Calculated properties

B1WC run on Cs₂MoO₂S₂ (C2/c), -3.6% biaxial strain parallel to (001), zero out-of-plane strain finished: calculated VBM–CBM gap = 3.3 eV
r2SCAN meta-GGA run on K₂NaLiSSe (Pmm2), (100) in-plane biaxial strain of +1% finished: calculated VBM–CBM gap = 3.1 eV
r2SCAN+D3(BJ)-ATM run on Sr2O5I (C2) finished: calculated VBM–CBM gap = 0.0 eV
DFT-LDA run on MgTlI3 (P21/m) finished: calculated VBM–CBM gap = 2.2 eV
HSE06 hybrid DFT run on strontium zinc oxide SrZn₂O₃ (Immm), (001) in-plane biaxial strain of -1.5% finished: calculated VBM–CBM gap = 3.0 eV
EV93 run on alpha-TiCr₂, uniaxially strained by +1% along [111] finished: calculated VBM–CBM gap = 0.0 eV
QSGW run on magnesium cyanamide (R3̄m), +1.5% shear, axes [112̄0] and [11̄00] finished: calculated VBM–CBM gap = 7.1 eV
HSE06 hybrid DFT run on scandium gallium aluminum nitride Sc₂GaAlN₄ (P4/mmm), (001) in-plane biaxial strain of -2.4% finished: calculated VBM–CBM gap = 1.5 eV
DFT (PBEsol) run on Ga₇P₂As₃Sb₂ (R3m) finished: calculated VBM–CBM gap = 0.0 eV
MGGAC run on B4 magnesium selenide, uniaxially strained by +1.5% along [11̄00] finished: calculated VBM–CBM gap = 4.3 eV; vs lab value: unstrained MgSe (zinc blende, F-43m): band gap = 4.05 eV (300 K)
HSE06 hybrid DFT run on barium calcium telluride Ba₄CaTe₅ (I4/mmm), fixed Sr₄CaTe₅ cell finished: calculated VBM–CBM gap = 1.9 eV
HISS+SOC run on rubidium sodium tantalum oxide Rb₂NaTa₃O₉ (P3̄m1), fixed K₂NaTa₃O₉ cell finished: calculated VBM–CBM gap = 4.3 eV
HSE06+D3(BJ) run on Ba₂TeBr₂ (R3̄m) finished: calculated VBM–CBM gap = 3.4 eV
HSE06 hybrid DFT run on silver cadmium tin sulfide Ag₂CdSnS₄ (I4̄2m) finished: calculated VBM–CBM gap = 1.4 eV
HSE06 hybrid DFT run on dicobalt boride (I4/mcm), (001) in-plane biaxial strain of -0.8% finished: calculated VBM–CBM gap = 0.0 eV; vs lab value: unstrained Co2B (I4/mcm): band gap = 0 eV (a metal, no gap)
r2SCAN meta-GGA run on LuGeNO₂ (Imma) finished: calculated VBM–CBM gap = 2.1 eV
PBEsol+DMFT run on NbPdAl (I4mm), on the lattice of NbPdGa finished: calculated VBM–CBM gap = 0.0 eV
GW (G0W0 from HSE06) run on silver zinc aluminum sulfide AgZnAlS₃ (Cm) finished: calculated VBM–CBM gap = 2.9 eV
HSE06 hybrid DFT run on indium gallium aluminum phosphide InGaAl₂P₄ (P4̄m2) finished: calculated VBM–CBM gap = 2.3 eV
DFT (PBEsol) run on CdInPS (R3m) finished: calculated VBM–CBM gap = 0.7 eV
DFT (PBEsol) run on Mg2OS (Pmmn), at 2 GPa finished: calculated VBM–CBM gap = 3.2 eV
r2SCAN+rVV10 run on Ba-Pd-Zn compound BaPd₂Zn (R3̄m) finished: calculated VBM–CBM gap = 0.0 eV
HSE06 hybrid DFT run on ilmenite nickel titanate, uniaxially strained by -1% along [0001] (remark: not the ground state) finished: calculated VBM–CBM gap = 4.1 eV
WC run on Sc₂Se₂O₆ClF (Pm) finished: calculated VBM–CBM gap = 4.0 eV